DFT results

When a Sc-for-Hf substitution (Sc_Hf) in polar orthorhombic HfO2 [Pca2_1, orthorhombic] (charge 0, spin 1/2, about C1 symmetry, nucleus: O with 3 Hf at 2.03 to 2.21 Å, 2.59 Å from the atom with the most spin) is calculated with r²SCAN on HSE06 geometries (remark: a lower, rearranged state exists; the electron may be partly the host's own; in a test radical the isotropic part was over 25% off the all-electron value), the ¹⁷O Fermi contact term is -17.4 MHz and the electron–nuclear dipolar coupling constant T for ¹⁷O (A∥ = A_iso + 2T) is -17.1 MHz. We ran HSE06 on Ga on Al's site next to interstitial O in alpha-Al2O3 [R-3c] (charge -1, spin 1/2, about C1 symmetry, nucleus: O with 4 Al at 1.83 to 1.99 Å, 2.18 Å from the atom with the most spin) (remark: this charge is never the stable one) and found that its ¹⁷O Fermi contact term is -27.1 MHz, its electron–nuclear dipolar coupling constant T for ¹⁷O (A∥ = A_iso + 2T) is -7.02 MHz, its ¹⁷O quadrupolar coupling constant C_Q is 2.10 MHz, its asymmetry parameter η is 0.72, its site spin magnetisation (Voronoi-cell integration) is 0.038 electrons and its atomic s spin population ρ_s (PAW sphere) is 0.003 electrons. We ran PBEsol on HSE06 geometries on Mn on Zr's site in monoclinic ZrO2 [P21/c] (charge +2, spin 1/2, about C1 symmetry, nucleus: O with 1 Mn at 1.84 Å and 2 Zr at 2.11 to 2.19 Å, 1.84 Å from the atom with the most spin) (remark: the ground state is unsure; may be spin-contaminated) and found that its ¹⁷O Fermi contact term is -0.40 MHz, its electron–nuclear dipolar coupling constant T for ¹⁷O (A∥ = A_iso + 2T) is 14.1 MHz, its ¹⁷O quadrupolar coupling constant C_Q is -3.80 MHz and its site spin magnetisation (Voronoi-cell integration) is 0.099 electrons.